Simulation summary

| formula | system | functional | remark | trapping energy [eV] |
|---|---|---|---|---|
| anti-ReO3 copper nitride | excess electron self-trapped as a small polaron | r2SCAN meta-GGA | no self-trapped carrier was found | 0.00 |